LaAl2C2 (lanthanum aluminum carbide) (P-3m1), (10-11) surface, thickness t = 8.2 Å by r2SCAN meta-GGA (remark: doubtful) -> E_vac − E_F 2.32 eV
La5Ga4Al intermetallic (P4/mmm) by r2SCAN meta-GGA -> unit-cell parameter a 3.769 Å, lattice constant c 19.00 Å, volumetric mass density 6.154 g/cc, ⟨d_NN⟩ 3.268 Å, shortest interatomic distance 3.262 Å
Pd3Ni4 intermetallic (R3m) by MEAM (force field) -> G_H 66.52 GPa, Young's modulus (Voigt–Reuss–Hill average) 178.5 GPa, elastic stiffness c11 305.3 GPa, elastic stiffness c12 147.9 GPa, elastic stiffness c13 121.1 GPa, elastic stiffness c33 300.3 GPa
Ni5AuAgIn5 intermetallic (Cm) by r2SCAN meta-GGA -> electronic density of states near the Fermi level (within about 0.4 eV) 0.465 states/eV per atom
MgNiAu6 intermetallic (P4/mmm) by GGA-PBEsol -> electronic density of states near the Fermi level (within about 0.4 eV) 0.475 states/eV per atom
Hf4TiCN4 (I4/m) by WC -> electronic density of states near the Fermi level (within about 0.4 eV) 0.312 states/eV per atom
TlPO3 (P2_1/c) by HSE12s -> theoretical bandgap energy 5.10 eV
Sc2Mn3Cd4 intermetallic (Fmmm) by HISS -> magnetization M 1.35 μB per atom
BaMn2PAs (I4mm), (100) surface, thickness t = 7.6 Å by GGA-PBEsol -> electronic density of states near the Fermi level (within about 0.2 eV) 0.777 states/eV per atom, spin polarisation of the electronic states near the Fermi level -40.98 %, largest single-site spin moment (m_max) 2.660 μ_B
Sc4PdZnGa2 intermetallic (R-3m), (11-20) surface, thickness t = 4.7 Å by HSE06 hybrid DFT -> theoretical bandgap energy 0.00 eV
In3FeIr4O14 (indium iron iridium oxide) (R-3m) by GGA-PBEsol (remark: doubtful) -> volumetric mass density 9.453 g/cc, Fe–neighbour distance averaged over the 8 closest atoms 2.271 Å
ScTi4Ir5 intermetallic (P4/mmm) by GGA-PBEsol -> lowest zone-center optical phonon frequency (negative if imaginary) 43.04 cm^-1
CoPt5 intermetallic (P-62m), (10-10) surface, thickness t = 16.4 Å by r2SCAN meta-GGA -> magnetization M 0.73 μB per atom
NpOS (P4/nmm), (100) surface, thickness t = 5.6 Å by GGA-PBEsol -> magnetization M 1.00 μB per atom
W2V2S7Se (Cm), neutral tungsten vacancy (Vac_W) (next to 5 S and 1 Se), vs. pure elements, 24 atoms/cell by BEEF-vdW (remark: doubtful: it includes the strain energy of another functional's geometry) -> E_f 5.24 eV
CaPtP (P213), (001) surface, 9.3 Å film by r2SCAN meta-GGA -> ⟨d_NN⟩ 2.480 Å, slab thickness between the outermost nuclei 8.672 Å, shortest interatomic distance 2.240 Å